Simulation summary

crystal	system	functional	remark	Ti-Cl distance at the transition state (a bond that the reaction forms) [Å]	Ti-Cl distance at the transition state (a bond that the reaction breaks, shortest of 3) [Å]	Ti-Cl distance at the transition state (a bond that the reaction breaks, longest of 3) [Å]	lower bound on the transition state's imaginary frequency [cm-1]
Cl-covered Ti(0001) (3.4 Cl atoms per nm² on the terrace)	etch step *TiCl3 + *Cl → TiCl4(g) (the Ti is an adatom, and takes Cl from the terrace), 1.19 nm² surface cell	r²SCAN+rVV10	r2SCAN+rVV10's magnetism here may be an artefact; the saddle covers only part of the step	4.08	2.40	2.98	114